DFT results

Formula	Case	Functional	WBI of the Ti–O bond to the leaving group	IAO charge on the central Ti atom [e]	IAO charge q(O) of the leaving atom [e]
intermediate state in Ti-O bond cleavage by H$_{3}$PO$_{4}$(aq) in TiO$_{2}$ modeled as the cluster Ti(OH)$_{3}$-OTi(OH)$_{3}$	4 further explicit waters, etchant at 1 mol/L, a path on which the metal first binds the new group; at this point: with the bond whole and a new group other than water on the metal	ωB97M-V/SMD//B3LYP-D4	0.85	1.47	-0.70